DFT results

According to DFT-LDA, a neutral Ni vacancy (8-fold site) in rhombohedral Sc<sub>2</sub>Ni<sub>3</sub>Sn<sub>2</sub> (R3m) (28-atom supercell) has a density of electronic states g(E) within roughly 0.4 eV on either side of the Fermi level of 0.702 states/eV per atom.

At the GGA-PBEsol level, the (010) facet of orthorhombic Sr<sub>3</sub>Al<sub>2</sub>Si<sub>2</sub> (Immm) (9.5 Å thick film) shows a surface energy σ of 0.9 J/m2.